With DFT-r2SCAN, we obtain for TaVGe2 (space group P21) a heat of formation of -0.27 eV per atom. Calculations on Sc3InSe6 (space group P2) with r2SCAN+rVV10 yield a heat of formation of -1.64 eV per atom. Calculations on Mg5VO6 (space group R-3m) with DFT-r2SCAN yield a heat of formation of -2.81 eV per atom. Calculations on Fe3SiO6F (space group P1) with r2SCAN+U yield a heat of formation of -2.06 eV per atom. Calculations on BiPaO4 (space group I4_1/amd) with DFT-HSE06 yield a heat of formation of -2.69 eV per atom. With r2SCAN+U, we obtain for FeSiO4 (space group Cmcm) a heat of formation of -2.02 eV per atom. Calculations on TaAu2 (space group I4/mmm) with DFT-r2SCAN yield a heat of formation of -0.10 eV per atom. Calculations on iridium(IV) oxide (IrO2) (space group Pnma) with DFT-r2SCAN yield a heat of formation of -0.82 eV per atom. When IrO2 (P42/mnm) is measured, the formation enthalpy is -57.4 kcal/mol (298 K). With r2SCAN+rVV10, we obtain for InSbSiSe5 (space group P3m1) a heat of formation of -0.26 eV per atom. With DFT-r2SCAN, we obtain for GeSi2O2 (space group P1) a heat of formation of -1.75 eV per atom. Calculations on La3Mg4Sb5O21 (space group C2) with DFT-r2SCAN yield a heat of formation of -2.46 eV per atom. Calculations on ZnGa2TiO6 (space group C2) with DFT-r2SCAN yield a heat of formation of -2.36 eV per atom. With DFT-r2SCAN, we obtain for VPt2Al3 (space group P-3m1) a heat of formation of -0.92 eV per atom. Calculations on Ir4Si3 (space group Pnma) with DFT-r2SCAN yield a heat of formation of -0.53 eV per atom. With DFT-r2SCAN, we obtain for TiTaCr (space group Imma) a heat of formation of 0.07 eV per atom. With DFT-r2SCAN, we obtain for CuV8O20 (space group Amm2) a heat of formation of -2.39 eV per atom. With DFT-r2SCAN, we obtain for Ag2GaAlO4 (space group C2/c) a heat of formation of -1.80 eV per atom. With r2SCAN+rVV10, we obtain for ZnMnCrTe3 (space group Imm2) a heat of formation of -0.38 eV per atom. Calculations on ZrVGe2 (space group Immm) with DFT-r2SCAN yield a heat of formation of -0.62 eV per atom. With DFT-r2SCAN, we obtain for Sr3GaSb3 (space group P2_1/c) (treated as non-magnetic) a heat of formation of -1.07 eV per atom. With r2SCAN+rVV10, we obtain for Ag4PtSe3 (space group P-1) (no spin) a heat of formation of -0.04 eV per atom. With r2SCAN+rVV10, we obtain for thorium monotelluride (ThTe) (space group Fm-3m) a heat of formation of -1.18 eV per atom. Calculations on Ir3Cu5 (space group R-3m) with DFT-r2SCAN yield a heat of formation of 0.10 eV per atom. With DFT-r2SCAN, we obtain for Ca3LaGaSb4 (space group Pmn2_1) a heat of formation of -1.08 eV per atom.